DFT results

Task: estimate the rev-vdW-DF2 result for the band of the symmetric N-H stretch of NH2 bonded to Hf (one mode per cell) at the reacting site after the step O-HfCl3* + NH3 → O-HfCl2(NH2)* + HCl (earlier: HfCl4 binds at O-H and loses Cl as HCl) on α-cristobalite SiO2(101) with 4.9 single silanols per nm² (1.6 nm² cell) (remark: the product may have lower forms).
Answer: mean bond distance of the stretching bonds 1.024 Å

Task: estimate the rev-vdW-DF2 result for the band of the symmetric Hf-Cl stretch of Cl bonded to Hf (one mode per cell) at the reacting site after the step Si-H* + HfCl4 → Si-HfCl3* + HCl on Si(110), with one H on each top Si atom (1.3 nm² cell) (remark: the product may have lower forms).
Answer: mean bond distance of the stretching bonds 2.312 Å